Calculated properties

* Pt(MeCp)Me3 adsorbed on bare Ni(111), coverage 1.20 per nm², intact: r2SCAN+rVV10 (remark: partly dissociated, with a bond stretched by over 18%) shortest bond length between an Pt atom of the adsorbate and an Ni atom of the surface 2.45 Å, shortest bond length between an C atom of the adsorbate and an Ni atom of the surface 1.96 Å, shortest bond length between an H atom of the adsorbate and an Ni atom of the surface 1.82 Å, largest change in d(Pt–C) from the free to the adsorbed molecule 2.095 Å, largest change in C–C bond distance upon adsorption 0.082 Å, largest change in d(C–H) from the free to the adsorbed molecule 0.062 Å